Calculated properties

## ScVSi2S2 (space group P4mm), neutral Si-on-V antisite, 24-atom cell
DFT-PBE results
density of states within about 0.4 eV of the Fermi level: 0.318 states/eV per atom

## Hf3ZrN4 (space group Pm-3m)
SevenNet-l3i5 (machine-learned potential) results
volume: 12 Å³ per atom